First-principles data

Q: What does DFT (LDA) give for Ga₀.₇₅Sc₀.₂₅N with 2.08% cation-site Y doping in the layered-hexagonal (h-BN-type) phase, layers held planar (stress-free, one quasi-random Ga35Sc12YN48 cell) (remark: not checked against measurements)?
A: The unit-cell edge length a is 3.404 Å and the unit-cell dimension along the c axis is 4.523 Å.

Q: What does optB88-vdW//rev-vdW-DF2 give for the reaction Ru(tmm)(CO)3(g) + SiH3N(CH3)2(g) → RuSi(s) + CH3NCH2(g) + 4/3 CH3CCH(g) + 3 CO(g) + 7/3 H2(g) (tmm: trimethylenemethane) (remark: this method missed its lab check, putting depositions too far uphill)?
A: The reaction energy from total electronic energies is 4.64 eV, the reaction free energy ΔG(T = 200 °C, pi = 1 bar for each gas) is 0.24 eV, the reaction free energy ΔG(T = 300 °C, pi = 1 bar for each gas) is -0.56 eV and the reaction free energy ΔG(T = 400 °C, pi = 1 bar for each gas) is -1.35 eV.

Task: estimate the r²SCAN+rVV10 result for Si dangling bond with two Si and one O back bonds near the interface of Si(001) with a HfO₂/SiO₂ stack (0.6 Å into the Si from interface 1, the upper (001) face of Si against SiO2, total charge 0, reaction: Si-H + HCl → Si-Cl + H2) (remark: one path at one site in one model; the products have a lower arrangement; not checked against measurements).
Answer: Ea,rev 1.94 eV and reaction energy (negative = exothermic) 0.65 eV

Q: What does PBE0-D3(BJ) give for gaseous Pt(CO)3(PF3)?
A: The R(Pt-C), central atom-ligand is 1.949 Å, the R(Pt-P), central atom-ligand is 2.232 Å, the intrinsic atomic orbital charge on the central Pt is 0.69 e and the Bader charge of the central Pt atom is 0.13 e.

Task: estimate the ωB97M-V without VV10//ωB97X-D3(BJ) result for gaseous HfCl3(OMe) (name: trichloro(methoxo)hafnium).
Answer: dipole moment μ 3.29 D

Task: estimate the rev-vdW-DF2 result for solid Co(iPr-amd)2 (molecular crystal, space group C2/c, 2 formula units per primitive cell, an ordered model of a disordered crystal) (remark: this method missed its lab check on differences between like compounds; this functional's sublimation energies depend on the pseudopotentials).
Answer: sublimation energy at 0 K without ZPE 123.4 kJ/mol, enthalpy of sublimation at 298 K 119.3 kJ/mol, static sublimation energy without molecular relaxation 131.4 kJ/mol and molecular relaxation energy (gas-phase minimum minus isolated molecule at its crystal geometry) -8.1 kJ/mol

Q: What does RPA@PBEsol//r²SCAN+rVV10 give for HF adsorbed on a free monolayer of MoS2 (coverage 0.72 per nm², intact) (remark: not checked against measurements)?
A: The binding energy to the surface (negative if bound) is -0.07 eV.

Task: estimate the ωB97M-V//PBE0-D3(BJ) result for the gas-phase reaction SnMe4 + HF → SnMe3F + CH4 (remark: not checked against measurements).
Answer: 298 K reaction enthalpy -101.3 kJ/mol, reaction free energy at 298 K and 1 bar -104 kJ/mol, reaction free energy at 500 K and 1 bar -105 kJ/mol and reaction free energy at 700 K and 1 bar -105 kJ/mol

Task: estimate the rev-vdW-DF2 result for the surface reaction CHOH_ads → COH_ads + H_ads on single-crystal Rh(111) (remark: not checked against measurements).
Answer: reaction energy relative to isolated adsorbed species, without coadsorbate interactions -0.88 eV

Q: What does DFT (r2SCAN) give for a Ga atom (bonded to 4 O at 1.83 to 1.87 Å) in a-InGaZnO (In:Ga:Zn = 2:1:1) (defect-free, quenched sample 7) (remark: such values missed their lab check; a learned potential made the glass; the sign means little, as η is near 1)?
A: The ⁷¹Ga quadrupolar coupling constant C_Q is 7.2 MHz and the EFG asymmetry parameter η is 0.97.

Q: What does r²SCAN with spin–orbit coupling give for ZrRuAs (P-62m) (r2SCAN structure)?
A: The vF (Fermi-surface average) is 2.66 ×10⁵ m/s.

Task: estimate the HSE06 ΔSCF on r²SCAN+rVV10 geometries result for an N atom (in C9H17N2Zr; bonded to 2 C and Zr; accepting an H bond from N; one of 2 alike) of the adsorbed product of the step N-H* + ZrCp(NMe2)3 → N-Zr(C5H5)(NMe2)2* + HNMe2 on NH₂/NH-terminated β-Si₃N₄(0001) with 6.0 NH₂ nm⁻² and 6.0 NH nm⁻² (coverage 0.67 per nm²) (remark: its lab check passed, but had no case like this; the product may have lower forms).
Answer: EB(N 1s) (adsorbate-free surface E_vac = 0, calibrated to one experimental line) 401.86 eV and N 1s binding energy shift relative to the substrate peak 1.43 eV

Task: estimate the DFT (PBEsol) result for indium-doped wurtzite Al₀.₇₅Sc₀.₂₅N (8.33% of cation sites) (stress-free, one quasi-random Al32Sc12In4N48 cell, single domain) (remark: not checked against measurements).
Answer: piezoelectric tensor element e33 2.14 C m⁻², piezoelectric tensor element e31 -0.70 C m⁻², piezoelectric tensor element e15 -0.31 C m⁻² and e31,f -1.85 C m⁻²

Q: What does ωB97M-V//ωB97X-D3(BJ) give for the electron-impact fragmentation of LaHCl₂ gas into the cation LaCl₂⁺ and the atomic anion H⁻ (remark: not checked against measurements)?
A: The thermochemical onset at 0 K is 8.09 eV.

Task: estimate the a collision-limit estimate on r²SCAN-D4//PBE0-D3(BJ) result for the gas-phase reaction NBr2 → NBr + Br (remark: not checked against measurements).
Answer: log10(k∞,max/s⁻¹) at 200 °C -1.8, log10(k∞,max/s⁻¹) at 300 °C 1.3 and log10(k∞,max/s⁻¹) at 400 °C 3.4

Q: What does rev-vdW-DF2 give for a cluster of 4 Cu atoms on a single layer of 1T-HfS₂ (lowest form found, unreacted with the surface) (remark: the same calculation in r2SCAN+rVV10 missed its lab check)?
A: The average adatom–adatom binding energy per atom of the cluster, isolated-adatom reference (positive = attractive) is -0.18 eV, the reaction energy for cluster(N) → cluster(N−1) + isolated adatom, all adsorbed is 0.06 eV, the energy per atom relative to the bulk metal is 1.19 eV, the average binding energy per atom of the supported cluster, free-atom reference (positive = bound) is 2.41 eV and the ΔE of fission into supported clusters of size 2 and 2 is 0.52 eV.